Simulation summary

CNH2 adsorbed on Si-terminated Mo3Si(110)
functional: rev-vdW-DF2
remark: this method missed its lab check
E_form (ref. CH₄(g), NH₃(g), H₂(g)): 1.47 eV

O at an interstitial site in amorphous In-Ga-Zn oxide (In:Ga:Zn = 2:3:1 at. ratio), at a site where it rests at charge 0 as a peroxide ion, with O bonded to In at 2.11 Å, In at 2.17 Å, and O bonded to In at 2.12 Å, In at 2.12 Å, Fermi level at the conduction band minimum, against ½O2
functional: HSE06 (relaxed in HSE06)
remark: a learned potential made the glass; not checked against measurements, and a related check on crystals missed; one site in one model
ΔEf (charge 0): 1.31 eV
ΔEf (charge -2): -1.40 eV

RuH(PF₂)(PF₃) on Ru(0001)
functional: r2SCAN+rVV10//rev-vdW-DF2
remark: the same calculation in rev-vdW-DF2 missed its lab check
formation energy w.r.t. Ru(s) + HF(g) + PH₃(g) + H₂(g): -5.78 eV

Si₂* on the Ni-terminated δ-Ni₂Si(100) surface (axes b < a < c)
functional: optB88-vdW//rev-vdW-DF2
remark: the same calculation in rev-vdW-DF2 missed its lab check
ΔEf [SiH₄(g)/H₂(g) reference]: -1.07 eV

adsorbed N(CH₃)₂ on N/Ti-terminated TiN(100)
functional: optB88-vdW//rev-vdW-DF2
remark: the same calculation in rev-vdW-DF2 missed its lab check
E_form (ref. CH₄(g), NH₃(g), H₂(g)): 1.10 eV

atomic N adsorbed on Al/Co-terminated CoAl(110)
functional: r2SCAN+rVV10//rev-vdW-DF2
remark: the same calculation in rev-vdW-DF2 missed its lab check; the slab's lower magnetic state isn't used
ΔEf [NH₃(g)/H₂(g) reference]: 0.02 eV

cyclo[CH2CH2CH2CH2CH] adsorbed on Si-terminated MnP-type RhSi(011) (axes b < a < c)
functional: RPBE//rev-vdW-DF2
remark: the same calculation in rev-vdW-DF2 missed its lab check
ΔEf [CH₄(g)/H₂(g) reference]: 4.50 eV

CH3NHCH adsorbed on Si-terminated CoSi2(111)
functional: r2SCAN+rVV10//rev-vdW-DF2
remark: the same calculation in rev-vdW-DF2 missed its lab check
E_form (ref. CH₄(g), NH₃(g), H₂(g)): 2.01 eV

O-site N dopant in low-density a-InGaZnO₄ (5.24 g/cc), at an O site originally bonded to Ga at 1.82 Å, In at 2.15 Å, In at 2.19 Å, Fermi level at the conduction band minimum, against ½N2 and ½O2
functional: HISS
remark: a learned potential made the glass; not checked against measurements, and a related check on crystals missed; a single hole may be bound too weakly; one site in one model
ΔEf (charge 0): 4.90 eV

SiCl3 adsorbed on Mo(111)
functional: RPBE//rev-vdW-DF2
remark: the same calculation in rev-vdW-DF2 missed its lab check; some starts fell apart, so it may be short-lived
E_form (ref. HCl(g), SiH₄(g), H₂(g)): -3.78 eV

Cp adsorbed on Si-terminated tetragonal MoSi2(112)
functional: RPBE//rev-vdW-DF2
remark: the same calculation in rev-vdW-DF2 missed its lab check; the surface itself rearranges
ΔEf [CH₄(g)/H₂(g) reference]: 6.39 eV

Cl on O's site in amorphous In-Ga oxide (In:Ga = 1:1), mean over sites, Fermi level at the conduction band minimum, against ½Cl2 and ½O2
functional: HSE06 (relaxed in HSE06)
remark: a learned potential made the glass; not checked against measurements
ΔEf (charge +1): 2.19 eV

a-In₂O₃:Cl_i, at a site where it rests at charge -1 as a chloride ion, with Cl bonded to In at 2.58 Å, In at 2.60 Å, In at 2.96 Å, Fermi level at the conduction band minimum, against ½Cl2
functional: DFT-HSE06
remark: a learned potential made the glass; not checked against measurements; one site in one model
ΔEf (charge -1): -0.07 eV

CH₂CNCH₂ on Cu(111)
functional: r2SCAN+rVV10//rev-vdW-DF2
remark: the same calculation in rev-vdW-DF2 missed its lab check
E_form (ref. CH₄(g), NH₃(g), H₂(g)): 5.10 eV

interstitial N₂ in amorphous In-Zn-O (In:Zn = 1:3), at a site beside a void where it rests at charge 0 as an N2 molecule, with N bonded to no metal, and N bonded to no metal, Fermi level at the conduction band minimum, against N2 gas
functional: HSE06 (relaxed in HSE06)
remark: a learned potential made the glass; not checked against measurements; without dispersion; one site in one model
ΔEf (charge 0): 1.72 eV

N vacancy near the interface of Si₃N₄ on the polar faces of Al₀.₂₅Ga₀.₇₅N, 0.8 Å into the Al0.25Ga0.75N from interface 2, the N face, (000-1), of Al0.25Ga0.75N against Si3N4, at a site bonded to 3 Ga + 1 Si, Fermi level at the VBM of Al0.25Ga0.75N, against N2 molecules
functional: DFT-HSE06
remark: one site in one model; not converged with the cell's size; not checked against measurements
ΔEf, charge state -3: 16.06 eV

atomic B adsorbed on W(110)
functional: r2SCAN+rVV10//rev-vdW-DF2
remark: the same calculation in rev-vdW-DF2 missed its lab check
ΔEf [BH₃(g)/H₂(g) reference]: -1.39 eV

O-site Cl dopant in amorphous InGaZnO (In/Ga/Zn = 1/1/2), at an O site originally bonded to Zn at 1.94 Å, Zn at 2.00 Å, In at 2.12 Å, Ga at 2.14 Å, Fermi level at the conduction band minimum, against ½Cl2 and ½O2
functional: HISS
remark: a learned potential made the glass; not checked against measurements; one site in one model
ΔEf (charge +1): 2.37 eV

interstitial H₂ in amorphous In-Zn-O (In:Zn = 1:2), mean over sites beside voids, Fermi level at the conduction band minimum, against H2 gas
functional: HSE06 (relaxed in HSE06)
remark: a learned potential made the glass; not checked against measurements
formation energy of intact H₂ in charge state 0: 0.38 eV

AlI₂* on Al-terminated θ-CuAl₂(001)
functional: optB88-vdW//rev-vdW-DF2
remark: the same calculation in rev-vdW-DF2 missed its lab check
E_f [reference phases: Al(s), HI(g), H₂(g)]: -3.58 eV

SiHCl₂ on Co/Si-terminated CoSi(100) with 20.5 preadsorbed Co atoms/nm², 1.17 nm² cell
functional: r2SCAN+rVV10//rev-vdW-DF2
remark: the same calculation in rev-vdW-DF2 missed its lab check on clean surfaces; the energy of spin polarization is rev-vdW-DF2's; an adsorbed state may be short-lived; the slab's lower magnetic state isn't used
E_form (ref. HCl(g), SiH₄(g), H₂(g)): -4.43 eV

CH₃CHCH on the Si-terminated IrSi(011) surface (axes b < a < c)
functional: r2SCAN+rVV10//rev-vdW-DF2
remark: the same calculation in rev-vdW-DF2 missed its lab check
ΔEf [CH₄(g)/H₂(g) reference]: 2.30 eV

chlorine interstitial (Cl_i) in amorphous In-Zn oxide with In:Zn = 1:1, at a site where it rests at charge -1 as a chloride ion, with Cl bonded to Zn at 2.56 Å, In at 2.62 Å, In at 2.80 Å, Fermi level at the conduction band minimum, against ½Cl2
functional: DFT-r2SCAN
remark: a learned potential made the glass; not checked against measurements; one site in one model; includes a lasting rearrangement of the glass
ΔEf (charge -1): -0.40 eV

adsorbed CH₃CNCH₂ on Al/Ir-terminated IrAl(110)
functional: r2SCAN+rVV10//rev-vdW-DF2
remark: the same calculation in rev-vdW-DF2 missed its lab check
E_form (ref. CH₄(g), NH₃(g), H₂(g)): 3.46 eV

Ti(cyclo[CCHCHCHCH])(CH3)2Cp adsorbed on Si-terminated TiSi(210) (axes b < c < a)
functional: optB88-vdW//rev-vdW-DF2
remark: the same calculation in rev-vdW-DF2 missed its lab check
E_f [reference phases: Ti(s), CH₄(g), H₂(g)]: 9.95 eV

Sc(cyclo[C(CH2)CHCHCHCH])(MeCp) adsorbed on Sc/Si-terminated ScSi(010) (axes c < a < b)
functional: RPBE//rev-vdW-DF2
remark: the same calculation in rev-vdW-DF2 missed its lab check
E_f [reference phases: Sc(s), CH₄(g), H₂(g)]: 12.49 eV

SiOCH(CH₂N(CH₃)₂)(CH₃) adsorbed on the Ni(111) surface
functional: rev-vdW-DF2
remark: this method missed its lab check
formation energy referenced to gas-phase CH₄, NH₃, H₂O, SiH₄ and H₂: 1.82 eV

O-site F dopant in amorphous InGaZnO (In/Ga/Zn = 2/1/3), at an O site originally bonded to In at 2.15 Å, In at 2.18 Å, In at 2.22 Å, In at 2.28 Å, Fermi level at the conduction band minimum, against ½F2 and ½O2
functional: DD-PBE0
remark: a learned potential made the glass; not checked against measurements; one site in one model
ΔEf (charge +1): -1.08 eV

an O vacancy near the interface of amorphous ZrO2 on amorphous SiO2, 0.3 Å into the amorphous ZrO2 from interface 1, at a site bonded to 1 Si + 1 Zr, Fermi level at the VBM of amorphous ZrO2, against O2 molecules
functional: DFT-HSE06
remark: one site in one model; a lower structure may be missing; not checked against measurements
ΔEf, charge state +2: -1.19 eV

Ni(PF3)2 adsorbed on Ni/Si-terminated NiSi(010) (axes b < a < c)
functional: rev-vdW-DF2
remark: this method missed its lab check
formation energy w.r.t. Ni(s) + HF(g) + PH₃(g) + H₂(g): -5.14 eV

oxygen interstitial (O_i) in amorphous In-Ga oxide with In:Ga = 2:1, at a site where it rests at charge 0 as a peroxide ion, with O bonded to Ga at 2.14 Å, In at 2.24 Å, In at 2.44 Å, and O bonded to Ga at 2.05 Å, In at 2.23 Å, In at 2.40 Å, In at 2.63 Å, Fermi level at the conduction band minimum, against ½O2
functional: HISS
remark: a learned potential made the glass; not checked against measurements, and a related check on crystals missed; one site in one model
ΔEf (charge 0): 1.24 eV
ΔEf (charge -2): -2.20 eV

interstitial O₂ molecule in amorphous In-Ga-Zn oxide (In:Ga:Zn = 1:4:1), at a site beside a void where it rests at charge 0 as a triplet O2 molecule, with O bonded to no metal, and O bonded to no metal, Fermi level at the conduction band minimum, against O2 gas
functional: DD-PBE0
remark: a learned potential made the glass; not checked against measurements, and a related check on crystals missed; without dispersion; one site in one model
ΔEf (charge 0): 0.53 eV
ΔEf (charge -1): -0.07 eV
ΔEf (charge -2): -1.07 eV